DFT results

NbWSi$_4$ [C2/m], (100) facet, film thickness 16.1 Å / rSCAN (remark: doubtful: it includes the strain energy of another functional's geometry) / surface energy per unit area 2.10 J/m2
InGaBi$_2$ [P$\bar{4}$m2], substitutional Sn impurity at the Ga site, dopant: Sn, 25% / LDA / N(E) within ~0.4 eV of E$_F$ 0.321 states/eV per atom
Zn4TeSSe2 [Pm] / r²SCAN (remark: doubtful: it includes the strain energy of another functional's geometry) / excess enthalpy over a mechanical mixture of Pmc21 Zn$_2$SSe and Pmc21 Zn$_2$TeSe 26.79 meV/atom
Co2Pd [P-3m1], under -1% of biaxial strain in the (0001) plane ({111} on the underlying cubic axes) / PW91 / largest on-site spin moment 1.791 μB